LAK on r2SCAN geometries run on a-InGaZnO4 (low density, 5.24 g/cc), H atom (neighbours Zn at 1.57 Å (which has 2 O), In at 2.09 Å (4 O); nearest O at 2.77 and 2.82 Å) at an O vacancy holding one H (charge -1; as H on metal; the missing O was bonded to 1 In and 2 Zn; nearest metals In at 1.7 Å, Zn at 1.8 Å, Zn at 1.9 Å, Zn at 2.5 Å and Zn at 3.2 Å) (remark: such values missed their lab check, which had only other elements; a learned potential made the glass; metals trap two of the electrons, and in HSE06 such forms are almost never as stable as charge +1) finished: ²H quadrupole coupling constant C_Q = 0.067 MHz, electric field gradient asymmetry parameter = 0.26